r²SCAN run on ZrN in Fm-3m, compressive loading in the [100] direction, uniaxial stress state (remark: past the first instability in r2SCAN) finished: smallest eigenvalue ρv² of the acoustic tensor under 14% compressive strain = 0.8 GPa, smallest eigenvalue ρv² of the acoustic tensor under 22% compressive strain = -202.8 GPa
PBEsol (partly with r2SCAN force constants) + T-matrix run on periclase (MgO), platinum incorporated on the magnesium sublattice, charge state +2 (remark: not checked against measurements; the defect's scattering is probably a little low; a charged defect's resonance can depend on the cell's size) finished: lowest resonance frequency of phonon scattering from scattering phase shifts, sharp and broad resonances alike = 4.3 THz
TASK run on O vacancy with added 2 H near the interface of SiO2 on the polar faces of 4H-SiC, 2.6 Å into the amorphous SiO2 from interface 1, the Si face (0001) of 4H-SiC against SiO2 (remark: one site in one model; includes a wider rearrangement of the stack; its rebonding leaves an atom further out short of a bond; the same calculation in HSE06 missed its lab check) finished: position of the +2/0 charge transition level relative to the valence-band maximum of 4H-SiC = 0.57 eV
HSE06 run on an N vacancy near the interface of Si3N4 on Si(111), 5.4 Å into the amorphous Si3N4 from interface 1, at a site bonded to 3 Si (remark: one site in one model; one charge is only metastable; the defect moves or rebonds away from this site; this method missed its lab check; includes rebonding) finished: mass-weighted atomic displacement on charge capture or emission, ΔQ (0/-1) = 11.3 amu^½ Å
HSE06 (partly with r2SCAN force constants) + T-matrix run on bixbyite In2O3 in Ia-3, tungsten incorporated on the indium sublattice, In site with C2 symmetry, charge state +3 (remark: not checked against measurements; the defect's scattering is probably a little low; a charged defect's resonance can depend on the cell's size) finished: lowest resonance frequency of phonon scattering from scattering phase shifts, sharp and broad resonances alike = 2.5 THz
transition-state theory with Eckart tunneling on PW6B95-D3(BJ)//ωB97X-D3(BJ) run on the gas-phase addition RuO4 + SiCl(CH3)3 → RuO3(Si(CH3)3(O))Cl (remark: not checked against measurements; may be far slower at low pressure) finished: log10 k_HPL at 100 °C (k in cm³/molecule/s) = -33.2, log10 k_HPL at 200 °C (k in cm³/molecule/s) = -29.2, log10 k_HPL at 300 °C (k in cm³/molecule/s) = -26.6, log10 k_HPL at 400 °C (k in cm³/molecule/s) = -24.7
r²SCAN run on non-crystalline In–Ga–Zn oxide with [In]:[Ga]:[Zn] = 1:3:6, Zn atom (neighbours O at 1.89, 2.04 and 2.06 Å; H at 1.66 Å; nearest metal Zn at 2.68 Å; 1.66 Å from the defect) at an O vacancy holding one H (charge +1; as H on metal; the missing O was bonded to 4 Zn; nearest metals Zn at 2.0 Å, Zn at 2.0 Å, Zn at 2.9 Å, Zn at 2.9 Å and Zn at 3.3 Å) (remark: not checked against measurements; a learned potential made the glass; without the cell's charged background, about 0.2 eV higher per unit of positive charge; with the core hole its sign may differ) finished: initial-state Zn 1s core-level binding energy shift relative to the Zn average in the defect-free film = 0.96 eV, defect-induced initial-state shift in the Zn 1s binding energy of the same atom = 0.51 eV
ωB97X-D3(BJ) run on vapor-phase conversion of Co(CO)3 into CoH(CH3)(CO)3 via CH4 oxidative addition finished: ΔS‡(298 K, 1 bar) relative to separated reactants on the doublet surface = -123.6 J/(mol K), zero-point energy correction to the activation enthalpy from separated reactants (doublet pathway) = -3.0 kJ mol⁻¹
RPBE//rev-vdW-DF2 run on CH3CH(CH3)O* → CH3C(CH3)O* + H* on Co(0001) finished: activation barrier relative to the adsorbed reactant = 1.12 eV
r2SCAN+rVV10 run on diamond(100)-(2×1), with one H on each dimer atom, after replacing 7.9 H per nm² by Br, lateral cell area of 1.01 nm² (remark: from a provisional projection) finished: mean Br-C ICOHP for added Br bonded to 1 C = -6.61 eV, ICOBI_avg (Br–C) for added Br with 1 Br–C bonds = 0.94
HSE06//r2SCAN+rVV10 run on HCl-covered tetragonal SrTiO3(001), SrO-terminated, at 14.9 HCl per nm², starting from the bare surface, removal of one surface atom as H2O(g), lateral cell area of 1.21 nm² (remark: not checked against measurements; a lower structure may exist; a rebuilt layer, which a real surface needn't reach; an upper bound) finished: energy of removal at the most favourable site found, using surface ligands where any are needed = 0.60 eV
optB86b-vdW on r2SCAN geometries run on Ti2AlC in P6_3/mmc, vacancy-mediated bismuth diffusion, Al-site substitutional–vacancy pair, vacancy also on the Al site (remark: not checked against measurements) finished: solute–vacancy binding energy (positive = attractive) = 0.24 eV
HISS run on a Si dangling bond (backed by two O and one Si) with added Br near the interface of SiO2 on Si(110), 1.4 Å into the amorphous SiO2 from interface 1 (remark: one site in one model; the site was built around H, so may be tight; a lower structure may be missing; not checked against measurements) finished: passivation energy E_pass vs. molecular Br2 (EF = Ev + Eg/2 of Si, exothermic if negative) = -2.10 eV, energy of the passivation reaction consuming HBr and liberating 1/2 H2, for a Fermi level in the middle of the Si gap (negative values exothermic) = -1.53 eV
rev-vdW-DF2 run on (101) surface of α-cristobalite SiO2 with 4.9 Q³ silanols/nm², band of the antisymmetric C-H stretch of CH3 bonded to Si (4 modes per cell) at the reacting site after the step O-H* + SiMe3(NEt2) → O-SiMe2(NEt2)* + CH4, lateral cell size 1.6 nm² (remark: such values missed their lab check in r2SCAN+rVV10; the product may have lower forms) finished: intensity-weighted centroid of the harmonic frequencies = 3016 cm-1
r2SCAN+rVV10//rev-vdW-DF2 run on θ-CuAl2(101) (Al/Cu termination) with a CN adlayer, simulation cell of 1.41 nm² in the surface plane (remark: not checked against measurements; the surface itself rearranges; lies above a mixture of thinner and denser layers in rev-vdW-DF2) finished: average formation energy ΔE_form per adsorbed species at 2.8 adsorbates/nm², with gaseous CH4, NH3 and H2 as references = 2.52 eV
RPBE at r2SCAN's lattice run on α-quartz GeO2 in P3_121, pair made of phosphorus incorporated on the germanium sublattice and yttrium incorporated on the germanium sublattice, charge 0, C1 symmetry, local vibrational mode: the 3rd highest of 9, mainly a stretch of O-P (remark: its lab check passed, but had no case like this; may lie within the host's longitudinal optical band) finished: harmonic frequency ω = 975 cm-1
r2SCAN+rVV10 run on hexafluoroacetylacetone (enol) adsorbed on amorphous HfO2 with 6.7 F per nm², adsorbed as the whole molecule, 0.84 per square nanometre (remark: one small patch, and a learned potential made the glass; the surface is metastable, as it has a lower form; a bond of the surface opens) finished: shortest bond from adsorbate O to surface Hf = 2.07 Å, shortest bond from adsorbate C to surface O = 1.45 Å
HSE06 run on O_i point defect near the interface of a-HfO2 on a-SiO2, 3.4 Å deep in the amorphous HfO2 measured from interface #2, number of bonds: 2 to O for charge +2 e, 4 to Hf for charge -2 e (remark: one site in one model; includes a wider rearrangement of the stack; the defect moves or rebonds away from this site; this method missed its lab check; includes rebonding) finished: mass-weighted atomic displacement on charge capture or emission, ΔQ (0/-2) = 18.5 amu^½ Å
r²SCAN run on non-crystalline In–Ga–Zn oxide with [In]:[Ga]:[Zn] = 5:1:3, Zn atom (bonded to 5 O; 2.38 Å from the defect) at interstitial H (charge +1; as a hydroxyl; nearest metals Zn at 2.4 Å, Ga at 2.4 Å, In at 2.4 Å, In at 2.5 Å and Zn at 2.6 Å) (remark: not checked against measurements; a learned potential made the glass; without the cell's charged background, about 0.2 eV higher per unit of positive charge; with the core hole its sign may differ) finished: initial-state Zn 1s core-level binding energy shift relative to the Zn average in the defect-free film = 0.31 eV, defect-induced initial-state shift in the Zn 1s binding energy of the same atom = 0.35 eV
r²SCAN run on O at an interstitial site in amorphous In-Ga oxide (In:Ga = 1:1 at. ratio), site that relaxes to a peroxide ion in charge state 0, with one O bonded to Ga at 1.94 Å and In at 2.27 Å and the second O to two Ga at 1.89 and 2.07 Å, EF = E_CBM, μ referenced to ½O2 (remark: a learned potential made the glass; not checked against measurements, and a related check on crystals missed; one site in one model) finished: E_f (q = 0) = 0.67 eV, E_f (q = -2) = -0.31 eV
PBEsol (partly with r2SCAN force constants) + T-matrix and Boltzmann transport run on 4H-SiC in P63mc, interstitial Ti, 4H polytype, charge +2, 2 unpaired electrons, no free-carrier scattering, 1e20 defects/cm³ (remark: the same calculation in r2SCAN missed its lab check on dopants that give free carriers; the defect's scattering is probably a little low; leaves out scattering by the defect's spin or reorientation; from a small supercell, whose images affect the defect strongly; the force constants are rough) finished: mean phonon-defect scattering rate τ⁻¹ at a frequency of 2 THz = 0.35 ns⁻¹, mean phonon-defect scattering rate τ⁻¹ at a frequency of 3 THz = 2.0 ns⁻¹, mean phonon-defect scattering rate τ⁻¹ at a frequency of 4 THz = 7.7 ns⁻¹, mean phonon-defect scattering rate τ⁻¹ at a frequency of 6 THz = 150 ns⁻¹, mean phonon-defect scattering rate τ⁻¹ at a frequency of 8 THz = 130 ns⁻¹, mean phonon-defect scattering rate τ⁻¹ at a frequency of 12 THz = 170 ns⁻¹
PBE0-D3(BJ) on r2SCAN+rVV10 geometries run on GeS2 in the amorphous state, one CO2 molecule, single-cell bottleneck, center-to-nearest-atom distance 2.67 Å in the pristine glass, closest approach 2.88 Å between C and S (remark: not checked against measurements; a learned potential made the glass) finished: permeation barrier (highest point on the lowest-barrier path through the glass, relative to the free gas) = 0.23 eV, diffusion barrier (highest point on the lowest-barrier path through the glass, relative to the lowest-energy site) = 0.51 eV
r2SCAN+rVV10 with HSE06 band edges run on ordered Ga0.5Al0.5Sb in P-4m2, cobalt incorporated on the aluminum sublattice, ordered structure, atoms exchanged with the bulk elements (remark: not checked against measurements) finished: defect formation energy at mid-gap = 1.50 eV, equilibrium charge state for a mid-gap Fermi level = -1 e
PW6B95-D3(BJ)//ωB97X-D3(BJ) run on prereaction complex for gas-phase formation of SiBr2(OH)2 and HBr from SiBr3OH and H2O by protonolysis, 2S+1 = 1 (remark: not checked against measurements) finished: enthalpy minus the summed enthalpies of the isolated reactants, all at 298 K = -30.0 kJ mol⁻¹